First-principles data

## hydroxylated α-cristobalite SiO₂(101) (single silanols, 4.9 OH/nm²), band of the Si-O stretch of OH bonded to Si (the lower in wavenumber of 2 such; one mode per cell) at the reacting site after the step O-SiMe3* + ZnEt2 → O-ZnEt* + SiMe3Et (earlier: SiMe3(NMe2) binds at O-H and loses NMe2 as HNMe2), supercell cross-section 1.6 nm²
GGA-PBEsol results
remark: not checked against measurements; the product may have lower forms; rough, from few k-points
integrated IR absorption intensity per cell, summed over both in-plane polarisations: 180 km/mol

## complex of PtHF₅ with SiHCl₂F formed when PtF₆ and SiH₂Cl₂ exchange ligands in the gas phase, triplet state
r2SCAN-D4//ωB97X-D3(BJ) results
remark: not checked against measurements; strong spin-orbit coupling is left out
relative enthalpy at 298 K (vs. separated reactants): -171.7 kJ mol⁻¹

## BaF2(111), reaction Ba* + 2 F* + 2 Ga(NMe2)3(g) → Ba vacancy + Ba(NMe2)2(g) + 2 GaF(NMe2)2(g) at a top Ba atom (originally bonded to 7 F), 1.48 nm² cell
RPBE//r2SCAN+rVV10 results
remark: r2SCAN+rVV10 missed its lab check on which materials etch
ΔE_rxn per atom removed (overall reaction): 5.90 eV

## amorphous In-Zn-O with In:Zn = 1:5, Zn atom (bonded to 4 O at 1.91 to 2.02 Å), pristine, quenched model 4
r²SCAN results
remark: such values missed their lab check; a learned potential made the glass
electric quadrupole interaction constant C_Q(⁶⁷Zn): -20.4 MHz
electric-field-gradient (EFG) asymmetry η: 0.32

## H-saturated Si(110) (one H bonded to each top Si atom) after 4.8 HCl per nm² have been adsorbed, reaction HCl(g) → HCl(surface, split or whole), 1.25 nm^2 surface supercell
r2SCAN+rVV10 results
remark: this method missed its lab check on metals; a rebuilt layer, which a real surface needn't reach
mean ΔE_rxn from 3.2 nm⁻² up to this coverage: -0.76 eV

## GaN(10-10), with one NH2 on each top Ga and one H on each top N, band of the N-H stretch of weakly hydrogen-bonded NH bonded to three Ga (one mode per cell) at the reacting site before the step N-H* + HfCl4 → N-HfCl3* + HCl, 1.0 nm² cell
rev-vdW-DF2 results
harmonic wavenumber: 3217 cm-1

## amorphous GeSe, reaction Ge-Se + HCl → Ge-Cl + H-Se of one molecule with one Ge-Se bond, at one 2.4 Å bond picked as typical, with the attacked Ge bonded to 4 Se, and the leaving Se to 2 Ge at an angle of 98° to the bond
r2SCAN+rVV10 results
remark: not checked against measurements; a learned potential made the glass
pre-reactive complex energy relative to the separated reactants (free molecule and empty glass): 0.12 eV

## dissociation of adsorbed Si₃H₈ into adsorbed SiH₃SiHSiH₃ and H on the F-covered, Si-terminated NbSi₂(10-12) surface (16.3 F nm⁻²), cell cross-section 1.53 nm^2
harmonic transition-state theory on RPBE//rev-vdW-DF2 results
remark: the layer has a lower arrangement that the search missed; the surface itself rearranges; counts from the reactant's rearranged layer; may include a further rebuilding of the surface
log10 of the reactive uptake coefficient at 300 °C, excluding site blocking by the layer: -20.9

## amorphous InGaZnO₄ with a low mass density of 5.53 g cm⁻³, In atom (neighbours O at 2.09, 2.12, 2.13, 2.16 and 2.26 Å; H at 2.34 Å; nearest metal Ga at 3.02 Å; 2.34 Å from the defect) at an O vacancy holding one H (charge 0; as H on metal; the missing O was bonded to 2 In, 1 Ga and 1 Zn; nearest metals Ga at 1.8 Å, In at 2.0 Å, In at 2.5 Å, Zn at 2.6 Å and In at 3.2 Å)
HSE06 on r2SCAN geometries results
remark: a learned potential made the glass; this form is never the stable one in HSE06
local s spin magnetization inside the PAW sphere: 0.002 electrons
α minus β p-electron population in the atom's PAW sphere: 0.002 electrons
d-orbital spin population in the atom's PAW sphere: 0.002 electrons

## •N≡Si2Ga dangling bond with an added F, near the interface of Si₃N₄ on polar-face Al₀.₂₅Ga₀.₇₅N, interface 1, a-Si₃N₄ on the metal face of Al₀.₂₅Ga₀.₇₅N(0001), 1.1 Å into the Si₃N₄
HISS results
remark: one site in one model; the site was built around H, so may be tight; a lower structure may be missing; a nearby site is lower; a lower state of another sort isn't counted; not checked against measurements
binding energy Eb referenced to an isolated F atom, positive for a bound state, with the defect charge unchanged at 0: 0.63 eV

## amorphous Ga-Zn-O with Ga:Zn = 5:1, Ga atom (bonded to 4 O; 3.92 Å from the defect) at an O vacancy (charge +2; the missing O was bonded to 3 Ga; nearest metals Ga at 2.2 Å, Ga at 2.3 Å, Ga at 2.4 Å, Ga at 2.9 Å and Ga at 3.3 Å)
LAK on r2SCAN geometries results
remark: such values missed their lab check; a learned potential made the glass
C_Q (e²qQ/h) of ⁷¹Ga: 26.8 MHz

## boron phosphide stacked AbA Ba on WSSe whose Se, W and S planes run from the bottom up, atomic planes listed from the bottom, A/B/C for anions, layers strained to share one in-plane unit cell
HSE06 on r2SCAN+rVV10 geometries results
remark: not checked against measurements
theoretical Eg: 1.40 eV

## Ir(111)-(2×2)-O (θ = 1/4, fcc sites), C atom (bonded to 3 H and C; one of 2 alike) of intact adsorbed HNEt2, coverage = 0.98/nm2
PBEsol ΔSCF on r2SCAN+rVV10 geometries results
remark: not checked against measurements
core-level C 1s binding-energy shift (relative to C bonded to 3 H and C in gaseous HNEt2, after adding the adsorbate-free surface's work function): -0.49 eV

## amorphous In-Zn-O with In:Zn = 1:3, O atom (bonded to 1 In and 3 Zn at 1.95 to 2.28 Å) (the higher in coupling of 2 such), pristine, quenched model 5
r²SCAN results
remark: such values missed their lab check; a learned potential made the glass
C_Q(¹⁷O): 3.04 MHz
electric-field-gradient (EFG) asymmetry η: 0.53

## β-Si₃N₄(0001) with 6.0 NH₂/nm² and 6.0 NH/nm², band of the Si-N stretch of NH2 bonded to Si (mixed with the motion of the slab's own bonds; rock of NH2 bonded to Si; 5 modes per cell) at the reacting site after the step N-H* + HfI4 → N-HfI3* + HI, supercell cross-section 1.5 nm²
rev-vdW-DF2 results
remark: not checked against measurements; the product may have lower forms
IR band intensity per simulation cell (electric field along the surface normal): 130 km/mol

## Ru at the Σ3 (112)[1-10] symmetric tilt grain boundary in fcc Rh, 1.41 solute atoms per nm²
RPBE results
remark: the same calculation in r2SCAN missed its lab check; the solute's site lies off the boundary plane
minimum segregation energy over all sites, relative to the most stable bulk Rh site (negative if bound): -0.02 eV

## the reaction HCOOH* → CHOH* + O* on Ru(10-15) precovered with 5.9 C2H5 per nm², 1.35 nm² cell
harmonic transition-state theory on RPBE//rev-vdW-DF2 results
remark: the layer has a lower arrangement that the search missed; the layer rearranges into a higher form than its reference, and a lower one may exist; the search may have missed a lower arrangement of the layer
log10 of the reactive uptake coefficient at 300 °C, excluding site blocking by the layer: -22.8

## H loss from adsorbed SiH₂Cl₂ to give SiHCl₂* and H* on the Co/Si termination of CoSi(100) in the presence of preadsorbed Si (13.7 atoms nm⁻²), cell cross-section 1.17 nm^2
optB88-vdW//rev-vdW-DF2 results
remark: the same calculation in rev-vdW-DF2 missed its lab check on clean surfaces' barriers; it binds differently on the clean surface
transition-state energy relative to that on the clean surface, both referenced to the gas phase: 1.30 eV

## interstitial C close to the interfaces between SiO₂ and both polar basal faces of 4H-SiC (model 3), interface 1, 4H-SiC(0001) (Si face) against a-SiO₂, site 4.9 Å into the SiO₂, nearest neighbours 1 O + 1 Si for charge +2 and 1 O + 2 Si for charge -1
HSE results
remark: one site in one model; a metastable level; includes a wider rearrangement of the stack; the defect moves or rebonds away from this site; not converged with the cell's size; its depth differs with its charge; this method missed its lab check
Et − Ev (+2/+1), 4H-SiC: 0.58 eV
(+2/+1) level below EC of 4H-SiC: 2.55 eV
(+2/+1) charge transition level above the VBM of amorphous SiO₂: 3.24 eV
EC − Et (+2/+1, a-SiO₂): 4.23 eV

## hafnia (space group No. 29), O-site C (C_{O}), O site in a shell of 3 Hf, mean radius 2.10 Å, charge states +1 and 0 with net moments of 1 μB and 0 μB respectively, the +1 state being metastable
r2SCAN + one-dimensional multiphonon theory with HSE06 coupling results
remark: from an extrapolated curve; depends on where the coupling is taken; such values missed their lab check badly, and real capture can be far faster
direct MPE hole capture cross section at 300 K (initial charge 0): 1.2e-18 cm²

## the reaction TiF4* → TiF3* + F* on Al-terminated Al3Ti(110) precovered with 5.7 C2H5 per nm², 1.4 nm² cell
harmonic transition-state theory on rev-vdW-DF2 results
remark: this method missed its lab check on clean surfaces' barriers; the barrier may be too high, as the path starts above the reactants' lowest state; the saddle has no imaginary mode on a rigid slab; the layer rearranges into a higher form than its reference, and a lower one may exist; any barrier to entering the layer is left out; may be too fast, as any rise to the separated fragments isn't counted
log10 of the reactive uptake coefficient at 300 °C, excluding site blocking by the layer: -6.4

## surface reaction Ni(CH₂CHCH₂)₂(ads) → Ni(CH₂CHCH₂)(CH₂CHCH)(ads) + H(ads) on Al/Ni-terminated NiAl(110) initially covered with CH₃CH(CH₂)CH₃ at 2.1 per nm², cell cross-section 0.94 nm^2
harmonic transition-state theory on rev-vdW-DF2 results
remark: this method missed its lab check on clean surfaces' barriers; may be too fast, as any rise to the separated fragments isn't counted
base-10 logarithm of the forward reaction rate constant in s⁻¹ at 200 °C: 9.9
base-10 logarithm of the forward reaction rate constant in s⁻¹ at 300 °C: 10.5
base-10 logarithm of the forward reaction rate constant in s⁻¹ at 400 °C: 11.0
log10 of the reactive uptake coefficient at 300 °C, excluding site blocking by the layer: -0.4

## fluorinated wurtzite ZnO(10-10), with 11.9 F per nm², ligand transfer F* + CF3COOH → CF3COO* + HF, which hands CF3COO to a top Zn atom (originally bonded to 4 F and 1 O), 1.34 nm² cell
r2SCAN+rVV10 results
remark: the product has a lower form; the surface is metastable, as it has a lower form
d_O-Zn (new bond, product): 1.95 Å

## C on O's site with added F near the interface of amorphous SiO2 on amorphous InGaZnO4 (model 2), 3.7 Å into the amorphous InGaZnO4 from interface 1
HSE results
remark: one site in one model; one charge is only metastable; the glass itself may hold the carrier; includes a wider rearrangement of the stack; an unsure charge correction; this method missed its lab check
(+5/+3) charge transition level above the VBM of amorphous InGaZnO₄: 2.73 eV
(+3/+1) charge transition level above the VBM of amorphous InGaZnO₄: 3.11 eV

## rutile-structured GeO₂ (110) surface without adsorbates, etch step COF2(g) → COF (on 1 O) + F (on 1 Ge) (COF2 breaking its C-F bond), supercell cross-section 1.07 nm²
transition-state theory on RPBE//r2SCAN+rVV10 results
remark: not checked against measurements; sensitive to the slab's thickness
log10 of the forward rate per vacant site (s⁻¹) from the gas at a reactant partial pressure of 1 Torr and 25 °C: -13.9
log10 of the forward rate per vacant site (s⁻¹) from the gas at a reactant partial pressure of 1 Torr and 250 °C: -7.6
log10 of the forward rate per vacant site (s⁻¹) from the gas at a reactant partial pressure of 1 Torr and 600 °C: -4.0

## reaction of Hf(CH₃O)₃F with HF to form Hf(CH₃O)₂F₂ and CH₃OH in the gas phase
ωB97X-D3(BJ) results
R_Hf–O (reacting bond in reactant 1): 1.92 Å
Mayer bond index for the Hf-O bond that reacts in the first reactant: 1.00
atomic charge of Hf in the first reactant from Hirshfeld population analysis: 0.91 e
H–F bond length (reacting bond, second reactant): 0.93 Å
Mayer bond index for the H-F bond that reacts in the second reactant: 0.97

## amorphous In-Ga-Zn-O (In:Ga:Zn = 2:1:1), O atom (bonded to 2 Ga and 1 Zn; 3.43 Å from the defect) at interstitial H (charge +1; as a hydroxyl; nearest metals Ga at 2.4 Å, Ga at 2.6 Å, Ga at 2.8 Å, In at 3.1 Å and Zn at 3.1 Å)
LAK on r2SCAN geometries results
remark: such values missed their lab check; a learned potential made the glass
C_Q(¹⁷O): -4.47 MHz

## amorphous HfOF2, reaction Hf(C2H5)2* + 2 F* → Hf vacancy + HfF2(C2H5)2(g) at a top Hf atom (originally bonded to 6 F), 1.39 nm² cell
ωB97M-V//r2SCAN+rVV10 results
remark: not checked against measurements; one site of one small amorphous model
E_des of the etch product: 3.31 eV

## alpha-Al2O3 (space group R-3c), Au on Al's site, charge +2
r2SCAN + T-matrix results
remark: not checked against measurements; the defect's scattering is probably a little low; a charged defect's resonance can depend on the cell's size
ν_res, lowest resonant scattering frequency of phonons, sharp or broad, from phase shifts: 4.5 THz

## Hf (space group P63/mmc), Bi migration by the vacancy mechanism, on Hf's site, paired with a vacancy of Hf
r²SCAN results
remark: this method missed its lab check on differences between solutes
activation energy of diffusion with equilibrium vacancies: 3.11 eV
Ea for diffusion at constant cv: 0.59 eV

## vanadium nitride (space group No. 187), vacancy-assisted Rh migration, at a V lattice site with a paired V vacancy, rich limits bounded by the pure elements or by spontaneously forming vacancies, no competing compounds included
r²SCAN results
remark: this method missed its lab check; diffusion in real samples may be far faster
activation energy of diffusion with equilibrium vacancies, V-rich: 6.76 eV
activation energy of diffusion with equilibrium vacancies, N-rich: 4.05 eV

## cubic Sc2O3 (space group Ia-3), Ta on Sc's site, on the 24d site with 6 O neighbours at a mean 2.12 Å
r2SCAN with HSE06 band edges results
remark: spin-orbit coupling matters here, and is left out; less sure for a partly filled d or f shell; the host's gap may be too narrow
(0/1-) CTL above the VBM: 4.98 eV
(0/1-) CTL below the CBM: 0.72 eV